First-principles data

DFT (PBE) gives KBiZr$_{2}$O$_{6}$ (space group Amm2, no. 38) a directional harmonic mean hole mass ⟨1/m$_{h}$*⟩⁻¹ of 1.851 m0.
DFT (PBE) gives SnSi$_{4}$Ge$_{5}$ (space group I$\bar{4}$m2, no. 119) (remark: doubtful: the gap is so narrow that the bands may be inverted) a directional harmonic mean hole mass ⟨1/m$_{h}$*⟩⁻¹ of 0.089 m0.
TPSS predicts that SiO2 (space group P6222) (at 5 GPa) (remark: doubtful) has a directional harmonic mean hole mass ⟨1/m$_{h}$*⟩⁻¹ of 2.683 m0.
DFT (PBE) gives GeSi2N4 (space group Pm) (+3% biaxial strain in the (001) plane, other dimensions held) a directional harmonic mean hole mass ⟨1/m$_{h}$*⟩⁻¹ of 1.171 m0 and a mean in-plane stress σ$_{∥}$ (positive = tensile) of 13.53 GPa.
DFT (PBE) gives Li$_{2}$MgSb$_{2}$O$_{7}$ (space group I4/mmm, no. 139) (remark: doubtful) a directional harmonic mean hole mass ⟨1/m$_{h}$*⟩⁻¹ of 2.148 m0.
DFT (PBEsol) predicts that Ca4GeN4 (space group P21/c) (+1.5% biaxial strain in the (010) plane) (remark: doubtful) has a directional harmonic mean hole mass ⟨1/m$_{h}$*⟩⁻¹ of 1.090 m0.
PW91 predicts that Bi$_{2}$FeAlO$_{6}$ (space group R3, no. 146) (+2% [0001] uniaxial strain) (remark: doubtful) has a directional harmonic mean hole mass ⟨1/m$_{h}$*⟩⁻¹ of 4.809 m0.
DFT (PBE) gives pyrophanite (MnTiO$_{3}$) (space group R$\bar{3}$, no. 148) a directional harmonic mean hole mass ⟨1/m$_{h}$*⟩⁻¹ of 2.477 m0 and a maximum local spin moment of 4.330 μB. As measured, MnTiO3 (R-3) has an ordered moment of 4.55 μB (trigonal, for Mn, 4.2 K).